Computed values

Compound, Symmetry, System, Method, Remark, Result
Pd2Si, P-62m, "isolated [2-1-10] nanowire with a diameter of 0.58 nm, made, 12-atom Pd8Si4 repeat unit", r²SCAN, partly reconstructed from the ideal cut, "density of states at the Fermi level (broadened, with the Fermi level inside its gap) 0.606 states/(eV atom)"
gaseous B(SiMe3)Cl2, -, name: dichloro(trimethylsilyl)borane, binary-encounter-Bethe (BEB) theory on Hartree-Fock orbitals with an ωB97M-V threshold, not checked against measurements, "electron-impact ionization rate coefficient (Maxwellian electrons, kT = 2 eV) 3.3e-16 m³/s; electron-impact ionization rate coefficient (Maxwellian electrons, kT = 3 eV) 3.1e-15 m³/s; electron-impact ionization rate coefficient (Maxwellian electrons, kT = 5 eV) 2.3e-14 m³/s; electron-impact ionization rate coefficient (Maxwellian electrons, kT = 10 eV) 1.3e-13 m³/s"
α-quartz SiO2, -, "carbon-on-silicon substitution adjacent to a carbon-on-silicon substitution, charge +1, spin 1/2, about C1 symmetry, nucleus: Si with 4 O at 1.61 Å, 4.11 Å from the atom with the most spin", DD-PBE0 on HSE06 geometries, the isotropic part lacks core polarization, isotropic ²⁹Si hyperfine coupling a -1.69 MHz; axial ²⁹Si hyperfine coupling b (A∥ = a + 2b) -0.42 MHz
amorphous indium gallium oxide (1:1 In:Ga) with one O replaced by F, -, "O site originally coordinated by two Ga (1.84, 1.86 Å) and one In (2.08 Å), Fermi level at the CBM, referenced to ½F2 and ½O2", HSE, a learned potential made the glass; not checked against measurements; one site in one model, formation energy (charge +1) -0.83 eV
Bi single atom on freestanding 1H-MoS2 (monolayer) with a 21.8° tilt grain boundary of 5-7 dislocation cores and Mo-Mo bonds, -, "adsorbed state, relaxed", r2SCAN+rVV10, -, Bader charge of Bi 0.91 e; Hirshfeld moment of Bi 0.00 μB; net spin moment 1 μB; shortest Bi-Mo distance 2.86 Å
cubic diamond (C), -, "substitutional niobium impurity, q = +1, Nb relaxed off-site, no electron–phonon scattering, defect density 1e20 cm⁻³", PBEsol (partly with r2SCAN force constants) + T-matrix and Boltzmann transport, "the same calculation in r2SCAN missed its lab check on dopants that give free carriers; from a small supercell, whose images affect the defect strongly", lattice thermal conductivity at 300 K (free paths limited by boundaries to 20 nm) 58.7 W/(m K); lattice thermal conductivity at 300 K (free paths limited by boundaries to 100 nm) 140 W/(m K); lattice thermal conductivity at 300 K (free paths limited by boundaries to 1000 nm) 237 W/(m K)
Si vacancy near the interface of SiO2 on Si(001) under 1.5% biaxial tension, -, "interface 1, 2.1 Å deep in Si, site with Si coordination number 4, μe at the VBM of Si, Si as the atomic reservoir", r²SCAN, one site in one model; a lower state of another sort isn't counted; not checked against measurements, formation energy (charge -1) 2.86 eV
amorphous HfO2 with 6.7 F/nm², -, "reaction Hf* + 4 F* + 4 Zn(C2H5)2(g) → Hf vacancy + Hf(C2H5)4(g) + 4 ZnF(C2H5)(g) at a top Hf atom (originally bonded to 5 F and 1 O), 1.19 nm² supercell", rev-vdW-DF2//r2SCAN+rVV10, "r2SCAN+rVV10 missed its lab check on which materials etch; one patch of a glass that a learned potential made; the surface is metastable, as it has a lower form", overall reaction energy per atom removed 8.23 eV
gaseous InH3(OMe2), -, name: (dimethyl ether)trihydridoindium, PBE0-D3(BJ)//ωB97X-D3(BJ), not checked against measurements; DFT may falsely share the charge between the ion's pieces, adiabatic ionization energy (the cation is rearranged) 8.32 eV
isolated neutral Li–Hg diatomic system, -, "lowest electronic state found, classical scattering, repulsive part of the potential, Hg projectile on a stationary Li target, lab-frame energy", scalar-relativistic r2SCAN, not checked against measurements, nuclear stopping cross section (at 2990 eV) 453 eV Å²; nuclear stopping cross section (at 8971 eV) 719 eV Å²; nuclear stopping cross section (at 29904 eV) 1070 eV Å²; nuclear stopping cross section (at 89711 eV) 1360 eV Å²
gaseous MoH2Cl3, -, name: trichlorodihydridomolybdenum, ωB97M-V without VV10//ωB97X-D3(BJ), -, dipole moment 0.68 D
cyclo[C(CHCH2)CCCHCH]* + * → cyclo[C(CHCH)CCCHCH]* + H* over Ru(10-15), -, -, RPBE//rev-vdW-DF2, not checked against measurements, reaction energy (each species adsorbed separately) 0.18 eV
gas-phase reaction Ta(NtBu)(NEt2)3 → Ta(NtBu)(NEt2)2 + NEt2, -, -, r2SCAN-D4//PBE0-D3(BJ), not checked against measurements, bond dissociation enthalpy at 298 K 350.8 kJ/mol
intermediate of the gas-phase oxidative addition Rh(EtCp) + H2 → RhH2(EtCp), -, "total spin 1, having the pre-existing bonds as well as the new ones", ωB97X-D3(BJ), -, entropy at 298 K and 1 bar relative to the separated reactants -102.9 J/(mol K); total Hirshfeld charge on the first reactant's atoms 0.01 e; net spin population on the first reactant's atoms 1.93
Si, -, "substitutional platinum impurity adjacent to a substitutional tin impurity, N↑ − N↓ equivalent to 0 μB at q = +2 and 1 μB at q = +1", DD-r2SCAN, -, transition level above valence band (+2/+1) 0.04 eV; transition level below conduction band (+2/+1) 1.11 eV
the reaction CH2OH* → HCHO* + H* on Pt(111), -, -, optB88-vdW//rev-vdW-DF2, not checked against measurements, reaction energy (each species adsorbed separately) 0.46 eV
P21/c monoclinic phase of HfO2 with Sc dopants on 9.38% of cation sites and P co-dopants on 9.38%, -, "fully relaxed, single Hf26Sc3P3O64 SQS", r²SCAN, -, mean static permittivity (at fixed strain) 17.3; lowest principal static permittivity (at fixed strain) 15.3; middle principal static permittivity (at fixed strain) 16.4; highest principal static permittivity (at fixed strain) 20.1
free-standing (001) slab of polar orthorhombic (Pca21) ZrO2 with 4 cation layers, -, "polar along c, both faces bare and identified by their as-cleaved polarity", r2SCAN+rVV10, "this method missed its lab check; the film left that phase as it relaxed, and what it became depends on the search", change from the bulk in the spacing between cation layers 1 and 2 (counted from the polarization's positive face) 5.1 %; change from the bulk in the spacing between cation layers 2 and 3 (counted from the polarization's positive face) 5.1 %; change from the bulk in the spacing between cation layers 3 and 4 (counted from the polarization's positive face) 5.1 %
"adsorbed Br atom on N-precovered Mo(110), N precoverage 8.0 × 10¹⁴ cm⁻²", -, supercell area of 1.12 nm², rev-vdW-DF2, -, shortest bond from adsorbate Br to surface Mo 2.63 Å
amorphous InGaZnO4 (a-InGaZnO4), -, "O atom (bonded to 2 In and 2 Ga; 3.30 Å from the defect) at an O vacancy holding one H (charge +1; as H on metal; the missing O was bonded to 1 In, 1 Ga and 2 Zn; nearest metals Ga at 2.0 Å, Zn at 2.2 Å, Zn at 2.4 Å, In at 3.0 Å and Ga at 3.1 Å)", r²SCAN, "such values missed their lab check; a learned potential made the glass; the sign means little, as η is near 1", quadrupole coupling C_Q of ¹⁷O 3.13 MHz; field-gradient asymmetry η 0.94
H in an interstitial site of the Σ3 (112)[1-10] symmetrical tilt boundary in CsCl-structured RhAl, -, solute coverage of one atom per 0.87 nm², RPBE, not checked against measurements, segregation energy from an interstitial site in bulk RhAl (negative if bound) (most stable site) -0.93 eV
bixbyite In2O3, -, "nickel-on-indium substitution, In sublattice position coordinated by 6 O atoms, mean separation 2.18 Å, total spin magnetization 1 μB (charge state 0), 2 μB (charge state -1)", r2SCAN + one-dimensional multiphonon theory with HSE06 coupling, "such values missed their lab check badly, and real capture can be far faster", direct multiphonon capture cross-section at 300 K (electron capture at charge 0) 2.7e-17 cm²
H2Se on clean Co(0001), -, "coverage 1.19 per nm², reacted: split into Se (on Co) and 2 × H (on Co), 2 Se-H bonds opened", vdW-DF2, the same calculation in r2SCAN+rVV10 missed its lab check; other products may be lower, reactive adsorption energy from the gas (negative if exothermic) -2.35 eV
gaseous Mn(CO), -, name: carbonylmanganese, r2SCAN-D4//ωB97X-D3(BJ), not checked against measurements, vertical ionization energy 6.93 eV; adiabatic electron affinity 0.98 eV; anion vertical detachment energy 0.76 eV